Calculated properties

MoTi2S5Se (P3m1) by HSE06 => DOS within ~0.2 eV of EF 0.191 states/eV per atom
Al4Ga2PNAs4 (Cm) by r2SCAN => average distance d_avg from N to the 2 nearest atoms 1.931 Å, average distance d_avg from P to the 2 nearest atoms 2.311 Å
Ge8SiC (Imm2), -1.2% biaxial strain in the (001) plane by vdW-DF-C09 => computed E_gap 0.00 eV
NaLi2VO4 (sodium lithium vanadium oxide) (I-42m) by PBEsol => C13 49.10 GPa, C33 44.20 GPa, C44 40.71 GPa, polycrystalline Poisson's ratio ν (Hill average) 0.299, longitudinal wave velocity of the polycrystalline aggregate 5.561 km s⁻¹, transverse acoustic velocity vT in polycrystalline form 2.978 km s⁻¹
MgMoRu2 intermetallic (P4/mmm) by HSE06 (remark: doubtful: it includes the strain energy of another functional's geometry) => formation energy from the elements -0.13 eV per atom
HgP2 (mercury phosphide) (P-3m1) by rVV10 => K0 32 GPa
strontium orthogermanate (Ama2), -1% equibiaxial strain in (010) by rigid-ion Morse (force field) => strain energy Es 0.720 meV atom⁻¹, average of the two in-plane principal stresses (tension taken as positive) -0.654 GPa
Na2LiP (sodium lithium phosphide) (P6_3/mmc) by PBEsol => hole eff. mass (directional harmonic avg.) 0.489 mₑ, polycrystalline shear modulus in the Voigt-Reuss-Hill approximation 22.78 GPa, VRH-averaged elastic modulus E 54.65 GPa, C11 67.24 GPa, C12 16.91 GPa